First-principles data

compound & symmetry & case & functional & remark & E(ε) − E(0) [meV per atom] \\
\hline
anatase HfO$_2$ & #141 & -3% biaxial strain parallel to (001) & GGA-PBE & doubtful & 22.93 \\